Calculated properties

* Th2Rh2Cd (space group P4/mbm): rev-vdW-DF2 theoretical density 11.53 g cm⁻³, energy above the lowest-energy combination of other phases 4 meV atom⁻¹, density of states at the Fermi energy 0.65 per eV per atom
* CaZr2Ir2 (space group I4/mmm): r2SCAN theoretical density 10.11 g cm⁻³, energy above the lowest-energy combination of other phases 166 meV atom⁻¹, crystal binding energy relative to isolated atoms 6.14 eV per atom, density of states at the Fermi energy 0.64 per eV per atom
* Sn5Te6 (space group No. 12): r2SCAN+rVV10 theoretical density 6.38 g cm⁻³, energy above the lowest-energy combination of other phases 14 meV atom⁻¹, crystal binding energy relative to isolated atoms 3.19 eV per atom, density of states at the Fermi energy 0.45 per eV per atom
* Sc2ZrN3 (space group C2/m): r2SCAN theoretical density 5.33 g cm⁻³, energy above the lowest-energy combination of other phases 1 meV atom⁻¹, crystal binding energy relative to isolated atoms 6.83 eV per atom, density of states at the Fermi energy 0.19 per eV per atom
* Cu2NaO2 (space group No. 62): r2SCAN+rVV10 theoretical density 5.24 g cm⁻³, energy above the lowest-energy combination of other phases -41 meV atom⁻¹, crystal binding energy relative to isolated atoms 4.04 eV per atom
* Au2Nb3 (space group No. 139): r2SCAN theoretical density 12.63 g cm⁻³, energy above the lowest-energy combination of other phases -33 meV atom⁻¹, crystal binding energy relative to isolated atoms 5.42 eV per atom, density of states at the Fermi energy 0.68 per eV per atom
* HfSc3O (space group No. 123): r2SCAN+rVV10 theoretical density 5.93 g cm⁻³, energy above the lowest-energy combination of other phases 131 meV atom⁻¹, crystal binding energy relative to isolated atoms 5.62 eV per atom, density of states at the Fermi energy 0.84 per eV per atom
* Zr2B (space group No. 63): r2SCAN theoretical density 6.34 g cm⁻³, energy above the lowest-energy combination of other phases 77 meV atom⁻¹, crystal binding energy relative to isolated atoms 6.30 eV per atom, density of states at the Fermi energy 0.69 per eV per atom